{"formula": "amorphous mixed oxide of indium, gallium and zinc in the atomic proportions 2:3:1", "case": "Ga atom (bonded to 4 O; 3.38 Å from the defect) at an O vacancy holding two H (charge 0; as two H on metals; the missing O was bonded to 2 In, 1 Ga and 1 Zn; nearest metals In at 1.8 Å, Ga at 2.1 Å, Zn at 2.4 Å, In at 2.4 Å and In at 3.4 Å)", "xc": "LAK on r2SCAN geometries", "remark": "such values missed their lab check; a learned potential made the glass", "C_Q (e²qQ/h) of ⁷¹Ga [MHz]": 12.9}
{"formula": "amorphous InGaZnO₄ quenched at 3 K/ps", "case": "Ga atom (bonded to 4 O; to 5 O without the defect; 1.77 Å from the defect) at an O vacancy (charge 0; the missing O was bonded to 1 In, 1 Ga and 2 Zn; nearest metals In at 1.5 Å, Ga at 1.8 Å, Zn at 2.2 Å, Zn at 2.7 Å and Ga at 3.5 Å)", "xc": "HSE06 on r2SCAN geometries", "remark": "such values missed their lab check; a learned potential made the glass; includes a lasting rearrangement of the glass", "C_Q (e²qQ/h) of ⁷¹Ga [MHz]": 12.4}
{"formula": "amorphous mixed oxide of indium, gallium and zinc in the atomic proportions 2:1:1", "case": "Ga atom (bonded to 5 O; 3.73 Å from the defect) at interstitial H (charge -1; as H on metal; nearest metals Zn at 1.6 Å, In at 2.0 Å, In at 2.4 Å, Zn at 2.8 Å and Ga at 3.7 Å)", "xc": "HSE06 on r2SCAN geometries", "remark": "such values missed their lab check; a learned potential made the glass; usually not the lowest form at this charge; includes a lasting rearrangement of the glass", "C_Q (e²qQ/h) of ⁷¹Ga [MHz]": 11.1}
{"formula": "amorphous mixed oxide of indium, gallium and zinc in the atomic proportions 2:1:3", "case": "Ga atom (bonded to 4 O; 3.64 Å from the defect) at an O vacancy (charge 0; the missing O was bonded to 2 In, 1 Ga and 1 Zn; nearest metals In at 1.9 Å, In at 2.2 Å, Ga at 2.4 Å, Zn at 3.0 Å and Zn at 3.4 Å)", "xc": "HSE06 on r2SCAN geometries", "remark": "such values missed their lab check; a learned potential made the glass; includes a lasting rearrangement of the glass", "C_Q (e²qQ/h) of ⁷¹Ga [MHz]": 16.6}
{"formula": "amorphous mixed oxide of indium, gallium and zinc in the atomic proportions 1:3:2", "case": "Ga atom (bonded to 4 O at 1.82 to 1.89 Å) (the higher in coupling of 2 such), defect-free, melt-quenched sample 2", "xc": "DFT-r2SCAN", "remark": "such values missed their lab check; a learned potential made the glass", "C_Q (e²qQ/h) of ⁷¹Ga [MHz]": 12.4, "η (EFG)": 0.22}
{"formula": "non-crystalline Ga₂O₃", "case": "Ga atom (bonded to 5 O; 3.81 Å from the defect) at an O vacancy holding one H (charge -1; as H on metal; the missing O was bonded to 3 Ga; nearest metals Ga at 1.7 Å, Ga at 1.9 Å, Ga at 2.3 Å, Ga at 3.4 Å and Ga at 3.6 Å)", "xc": "HSE06 on r2SCAN geometries", "remark": "such values missed their lab check; a learned potential made the glass; metals trap two of the electrons, and in HSE06 such forms are almost never as stable as charge +1", "C_Q (e²qQ/h) of ⁷¹Ga [MHz]": 12.7}
{"formula": "amorphous mixed oxide of indium, gallium and zinc in the atomic proportions 2:2:1", "case": "Ga atom (bonded to 5 O at 1.82 to 2.07 Å), defect-free, melt-quenched sample 7", "xc": "HSE06 on r2SCAN geometries", "remark": "such values missed their lab check; a learned potential made the glass", "C_Q (e²qQ/h) of ⁷¹Ga [MHz]": -17.0}
{"formula": "amorphous In-Ga oxide (In:Ga = 1:2)", "case": "Ga atom (bonded to 4 O; to 5 O without the defect; 3.72 Å from the defect) at an O vacancy (charge 0; the missing O was bonded to 2 In and 2 Ga; nearest metals Ga at 1.8 Å, In at 1.8 Å, Ga at 2.2 Å, In at 2.8 Å and Ga at 3.5 Å)", "xc": "HSE06 on r2SCAN geometries", "remark": "such values missed their lab check; a learned potential made the glass; includes a lasting rearrangement of the glass", "C_Q (e²qQ/h) of ⁷¹Ga [MHz]": 17.4}
{"formula": "amorphous gallium-zinc oxide (5:1 Ga:Zn)", "case": "Ga atom (bonded to 4 O; 3.23 Å from the defect) at an O vacancy holding one H (charge -1; as H on metal; the missing O was bonded to 2 Ga and 1 Zn; nearest metals Ga at 1.2 Å, Ga at 1.8 Å, Zn at 2.5 Å, Ga at 3.3 Å and Ga at 3.3 Å)", "xc": "LAK on r2SCAN geometries", "remark": "such values missed their lab check; a learned potential made the glass; metals trap two of the electrons, and in HSE06 such forms are almost never as stable as charge +1; the sign means little, as η is near 1", "C_Q (e²qQ/h) of ⁷¹Ga [MHz]": 11.6}
{"formula": "amorphous mixed oxide of indium, gallium and zinc in the atomic proportions 1:3:6", "case": "Ga atom (bonded to 4 O; 2.49 Å from the defect) at interstitial H (charge +1; as a hydroxyl; nearest metals Zn at 2.4 Å, Ga at 2.5 Å, Zn at 2.6 Å, Zn at 2.8 Å and Zn at 2.9 Å)", "xc": "DFT-r2SCAN", "remark": "such values missed their lab check; a learned potential made the glass", "C_Q (e²qQ/h) of ⁷¹Ga [MHz]": 15.1, "η (EFG)": 0.54}
{"formula": "amorphous In-Ga-Zn oxide (In:Ga:Zn = 1:1:2)", "case": "Ga atom (bonded to 5 O; 3.22 Å from the defect) at interstitial H (charge -1; as H on metal; nearest metals Zn at 1.7 Å, Zn at 1.7 Å, Ga at 2.5 Å, Zn at 3.0 Å and Ga at 3.2 Å)", "xc": "LAK on r2SCAN geometries", "remark": "such values missed their lab check; a learned potential made the glass; usually not the lowest form at this charge", "C_Q (e²qQ/h) of ⁷¹Ga [MHz]": -9.3}
{"formula": "amorphous mixed oxide of indium, gallium and zinc in the atomic proportions 3:1:2", "case": "Ga atom (bonded to 4 O; 3.89 Å from the defect) at interstitial H (charge -1; as a hydroxyl; nearest metals Ga at 2.4 Å, In at 2.6 Å, In at 2.7 Å, Zn at 3.3 Å and In at 3.6 Å)", "xc": "DFT-r2SCAN", "remark": "such values missed their lab check; a learned potential made the glass; it may ionize in a larger cell; metals trap two of the electrons, and in HSE06 such forms are almost never as stable as charge +1", "C_Q (e²qQ/h) of ⁷¹Ga [MHz]": 11.5, "η (EFG)": 0.29}
{"formula": "amorphous gallium-zinc oxide (1:1 Ga:Zn)", "case": "Ga atom (with a share of the trapped electrons; neighbours O at 1.88, 1.91 and 2.00 Å; nearest metal Zn at 2.38 Å; 1.34 Å from the defect) at an O vacancy holding one H (charge -1; as H on metal; the missing O was bonded to 2 Ga and 2 Zn; nearest metals Ga at 1.3 Å, Zn at 1.8 Å, Zn at 2.1 Å, Zn at 3.2 Å and Zn at 3.4 Å)", "xc": "LAK on r2SCAN geometries", "remark": "such values missed their lab check; a learned potential made the glass; metals trap two of the electrons, and in HSE06 such forms are almost never as stable as charge +1", "C_Q (e²qQ/h) of ⁷¹Ga [MHz]": -27.4, "η (EFG)": 0.53}
{"formula": "amorphous gallium-zinc oxide (2:1 Ga:Zn)", "case": "Ga atom (bonded to 4 O; 3.78 Å from the defect) (the higher in coupling of 2 such) at an O vacancy (charge 0; the missing O was bonded to 3 Ga; nearest metals Ga at 1.4 Å, Ga at 1.6 Å, Ga at 2.3 Å, Zn at 3.2 Å and Ga at 3.3 Å)", "xc": "DFT-r2SCAN", "remark": "such values missed their lab check; a learned potential made the glass", "C_Q (e²qQ/h) of ⁷¹Ga [MHz]": 21.3, "η (EFG)": 0.63}
{"formula": "amorphous In-Ga-Zn oxide (In:Ga:Zn = 4:1:1)", "case": "Ga atom (with a share of the trapped electrons; neighbours O at 1.88, 1.89 and 1.98 Å; nearest metal In at 2.66 Å; 1.42 Å from the defect) at an O vacancy (charge 0; the missing O was bonded to 1 In and 2 Ga; nearest metals Ga at 1.4 Å, In at 1.9 Å, Ga at 2.0 Å, In at 3.5 Å and In at 3.6 Å)", "xc": "DFT-r2SCAN", "remark": "such values missed their lab check; a learned potential made the glass", "C_Q (e²qQ/h) of ⁷¹Ga [MHz]": 15.7, "η (EFG)": 0.39}
{"formula": "amorphous mixed oxide of indium, gallium and zinc in the atomic proportions 1:2:1", "case": "Ga atom (bonded to 4 O; to 5 O without the defect; 2.49 Å from the defect) at an O vacancy (charge 0; the missing O was bonded to 1 In, 2 Ga and 1 Zn; nearest metals In at 1.4 Å, Ga at 1.8 Å, Zn at 2.5 Å, Ga at 2.5 Å and Ga at 3.5 Å)", "xc": "HSE06 on r2SCAN geometries", "remark": "such values missed their lab check; a learned potential made the glass", "C_Q (e²qQ/h) of ⁷¹Ga [MHz]": -11.8}
{"formula": "amorphous mixed oxide of indium, gallium and zinc in the atomic proportions 1:1:4", "case": "Ga atom (neighbours O at 1.84, 1.84 and 1.84 Å; H at 1.65 Å; nearest metal Zn at 3.09 Å; 1.65 Å from the defect) at an O vacancy holding one H (charge -1; as H on metal; the missing O was bonded to 2 Ga and 1 Zn; nearest metals Ga at 1.8 Å, Zn at 1.9 Å, Ga at 2.7 Å, Ga at 3.1 Å and Ga at 3.4 Å)", "xc": "HSE06 on r2SCAN geometries", "remark": "such values missed their lab check; a learned potential made the glass; it may ionize in a larger cell; metals trap two of the electrons, and in HSE06 such forms are almost never as stable as charge +1", "C_Q (e²qQ/h) of ⁷¹Ga [MHz]": 13.8, "η (EFG)": 0.85}
{"formula": "amorphous mixed oxide of indium, gallium and zinc in the atomic proportions 5:1:3", "case": "Ga atom (bonded to 4 O; 2.84 Å from the defect) at interstitial H (charge +1; as a hydroxyl; nearest metals Zn at 2.3 Å, Zn at 2.6 Å, In at 2.6 Å, In at 2.6 Å and Ga at 2.8 Å)", "xc": "LAK on r2SCAN geometries", "remark": "such values missed their lab check; a learned potential made the glass; the sign means little, as η is near 1", "C_Q (e²qQ/h) of ⁷¹Ga [MHz]": 19.5}
{"formula": "amorphous mixed oxide of indium, gallium and zinc in the atomic proportions 1:4:1", "case": "Ga atom (bonded to 4 O at 1.81 to 1.89 Å), defect-free, melt-quenched sample 1", "xc": "r2SCAN with semicore states", "remark": "such values missed their lab check; a learned potential made the glass; the sign means little, as η is near 1", "C_Q (e²qQ/h) of ⁷¹Ga [MHz]": -16.8}
{"formula": "amorphous mixed oxide of indium, gallium and zinc in the atomic proportions 4:2:3", "case": "Ga atom (bonded to 4 O; 3.39 Å from the defect) at an O vacancy holding two H (charge +2; as one H on metal and a hydroxyl; the missing O was bonded to 4 In; nearest metals In at 2.1 Å, In at 2.3 Å, In at 2.6 Å, In at 2.6 Å and In at 3.3 Å)", "xc": "DFT-r2SCAN", "remark": "such values missed their lab check; a learned potential made the glass", "C_Q (e²qQ/h) of ⁷¹Ga [MHz]": 15.3, "η (EFG)": 0.52}
{"formula": "amorphous In-Ga-Zn oxide (In:Ga:Zn = 10:1:1)", "case": "Ga atom (bonded to 4 O; 3.58 Å from the defect) at an O vacancy holding one H (charge +1; as H on metal; the missing O was bonded to 3 In; nearest metals In at 1.8 Å, In at 2.2 Å, In at 2.3 Å, In at 3.2 Å and In at 3.6 Å)", "xc": "LAK on r2SCAN geometries", "remark": "such values missed their lab check; a learned potential made the glass; the sign means little, as η is near 1", "C_Q (e²qQ/h) of ⁷¹Ga [MHz]": 12.9}
{"formula": "amorphous gallium-zinc oxide (1:5 Ga:Zn)", "case": "Ga atom (neighbours O at 1.82, 1.83, 1.85 and 1.94 Å; nearest metal Zn at 2.99 Å; 3.6 Å from the defect) at interstitial H (charge +1; as a hydroxyl; nearest metals Zn at 2.6 Å, Zn at 2.7 Å, Zn at 2.8 Å, Zn at 3.0 Å and Zn at 3.0 Å)", "xc": "HSE06 on r2SCAN geometries", "remark": "such values missed their lab check; a learned potential made the glass; includes a lasting rearrangement of the glass", "C_Q (e²qQ/h) of ⁷¹Ga [MHz]": 16.7, "η (EFG)": 0.71}